Calculated properties

cubic zinc sulphide, gold-for-zinc substitution (AuZn), total magnetization (μB): 1 for q = 0, 0 for q = -1 by DD-r2SCAN (remark: such barriers missed their lab check, and real ones can be far lower) -> hole capture barrier from Marcus theory (initial charge state -1) 0.65 eV
4H-silicon carbide, aluminum-for-carbon substitution (AlC), quasi-cubic (k) C site, total magnetic moment 1 μB for q = +2 and 2 μB for q = +1, metastable configuration for q = +1 by DD-r2SCAN (remark: the same atoms are lower as another defect; the spin is unsure; other motions may carry the capture; such barriers missed their lab check, and real ones can be far lower) -> hole capture barrier from Marcus theory (initial charge state +1) 0.02 eV
BN (F-43m), Fe on B's site, net spin 4 μB at charge +1 and 5 μB at charge 0, in a metastable form at charge +1 by DFT-HSE06 (remark: a lower electronic state was found; such barriers missed their lab check, and real ones can be far lower) -> hole capture barrier from Marcus theory (initial charge state 0) 0.00 eV
wurtzite gallium nitride, magnesium-for-gallium substitution adjacent to a cadmium-for-gallium substitution (MgGa–CdGa), total magnetization (μB): 2 for q = 0, 1 for q = -1 by DFT-r2SCAN (remark: such barriers missed their lab check, and real ones can be far lower) -> hole capture barrier from Marcus theory (initial charge state -1) 0.00 eV
HfSiO4 (I41/amd), F on O's site, net spin 0 μB at charge +1 and 1 μB at charge 0 by DFT-r2SCAN (remark: one charge is never the lowest (negative U); the carrier changes its orbital on the way; one vibration describes it poorly; from an extrapolated curve; such barriers missed their lab check, and real ones can be far lower) -> nonradiative electron capture barrier in the Marcus approximation, charge state +1 before capture 0.37 eV, hole capture barrier from Marcus theory (initial charge state 0) 0.66 eV
IGZO (InGaZnO₄) (#10), zinc-site vacancy adjacent to an aluminum-for-gallium substitution (VZn–AlGa), ordered-cation model, N↑ − N↓ equivalent to 0 μB at q = 0 and 1 μB at q = -1, q = 0 not in its lowest-energy configuration but a metastable one by DFT-r2SCAN (remark: one charge is never the lowest (negative U); may be a broken-symmetry spin state; from an extrapolated curve; such barriers missed their lab check, and real ones can be far lower) -> nonradiative electron capture barrier in the Marcus approximation, charge state 0 before capture 1.44 eV, classical barrier to hole trapping by the defect in charge state -1, from configuration-coordinate curves 0.04 eV, hole capture barrier from Marcus theory (initial charge state -1) 0.04 eV
bixbyite indium(III) oxide (#206), iridium-for-indium substitution (IrIn), at the In site with 6 O neighbors (average distance 2.18 Å), spin moment 2 μB in the +2 charge state and 1 μB in the +1 charge state by DFT-r2SCAN (remark: such barriers missed their lab check, and real ones can be far lower) -> nonradiative electron capture barrier in the Marcus approximation, charge state +2 before capture 0.05 eV
diamond cubic silicon (#227), interstitial iron adjacent to substitutional aluminum (Feᵢ–Al(Si)), total magnetization (μB): 4 for q = +1, 3 for q = 0 by DFT-HSE06 (remark: such barriers missed their lab check, and real ones can be far lower) -> nonradiative electron capture barrier in the Marcus approximation, charge state +1 before capture 1.77 eV, hole capture barrier from Marcus theory (initial charge state 0) 0.01 eV
cubic diamond (carbon), substitutional niobium (NbC), total magnetization (μB): 0 for q = +1, 1 for q = 0 by DFT-HSE06 (remark: other motions may carry the capture; such barriers missed their lab check, and real ones can be far lower) -> nonradiative electron capture barrier in the Marcus approximation, charge state +1 before capture 1.66 eV, hole capture barrier from Marcus theory (initial charge state 0) 1.20 eV
rutile TiO2 (P42/mnm), Os on Ti's site, net spin 1 μB at charge +3 and 2 μB at charge +2 by DFT-HSE06 (remark: depends on the cell's size; such barriers missed their lab check, and real ones can be far lower) -> nonradiative electron capture barrier in the Marcus approximation, charge state +3 before capture 0.70 eV
beta-silicon nitride (#176), nitrogen-site vacancy adjacent to an aluminum-for-silicon substitution (VN–AlSi), at the N site with 3 Si neighbors (average distance 1.73 Å), spin moment 1 μB in the +1 charge state and 0 μB in the 0 charge state by HISS (remark: one charge is never the lowest (negative U); the carrier changes its orbital on the way; such barriers missed their lab check, and real ones can be far lower) -> nonradiative electron capture barrier in the Marcus approximation, charge state +1 before capture 2.14 eV, hole capture barrier from Marcus theory (initial charge state 0) 0.05 eV
HZO (HfZrO₄) (#7), interstitial hydrogen adjacent to a magnesium-for-hafnium substitution (Hᵢ–Mg(Hf)), net magnetization 1 μB (q = +2), 0 μB (q = +1), metastable geometry for q = +1 by DFT-HSE06 (remark: the host also self-traps holes; from an extrapolated curve; such barriers missed their lab check, and real ones can be far lower) -> hole capture barrier from Marcus theory (initial charge state +1) 0.10 eV